First-principles data

With HSE06, we obtain for Cu3NiPdSc (space group R3m, rhombohedral) an electronic density of states near the Fermi level (within about 0.4 eV) of 0.348 states/eV per atom, a maximum phonon frequency at Γ (simulation cell) of 338.9 cm⁻¹ and a formation energy referenced to the F-43m phases of ScPdNi4 and ScPdCu4 of -23.14 meV/atom. With SevenNet-0+D3(BJ) (machine-learned potential), we obtain for Rb2CaMgF6 (space group Fm-3m) (at 3 GPa) a V/N of 14.9 Å³/atom. With PBEsol, we obtain for Ta4V3 (space group P6/mmm, hexagonal) an elastic tensor component C33 of 345.6 GPa, an elastic tensor component C44 of 67.37 GPa, a Voigt-Reuss-Hill Poisson ratio ν_VRH of 0.362, an aggregate compressional wave velocity VP of 4.693 km/s, a transverse acoustic velocity vT in polycrystalline form of 2.185 km/s and a θD from elastic constants of 291.8 K. Calculations on K2S4SbSc (space group P2/m, monoclinic) with HISS yield a computed band-gap energy of 2.34 eV. With PBEsol, we obtain for CuRuW2 (space group Cmmm, orthorhombic) a V/N of 14.1 Å³/atom. Calculations on BeHPSr (space group P3m1, trigonal) with PET-OMAD-S (machine-learned potential) (remark: without LO-TO splitting) yield a top zone-centre optical mode of 1393 cm⁻¹. With PBEsol, we obtain for NiPdSi4 (space group R-3m, rhombohedral) (remark: without LO-TO splitting) a top zone-centre optical mode of 354 cm⁻¹. With BLYP+D3(BJ), we obtain for Cs2HgNa2Sb2 (space group R-3m, rhombohedral) (lattice fixed to that of Cs2Na2HgAs2) a computed smallest direct gap of 1.072 eV. Calculations on Si7Sn3 (space group I-4m2, tetragonal) (-0.5% isotropic strain within the (001) plane) with r2SCAN+rVV10 yield an electronic density of states near the Fermi level (within about 0.2 eV) of 0.118 states/eV per atom, an energy relative to the unstrained structure of 0.533 meV/atom and an average in-plane stress (tensile positive) of -0.691 GPa. Calculations on AgBaCd2Ge (space group I4mm, tetragonal) with PBEsol (remark: without LO-TO splitting) yield a top zone-centre optical mode of 178 cm⁻¹. With PBEsol, we obtain for Br2HK (space group C2/c, monoclinic) (remark: doubtful) a harmonic mean of the directional hole effective masses of 1.188 m0. With MS0, we obtain for Al4BaO8Sr (space group P1, triclinic) an E_f of -3.29 eV/atom.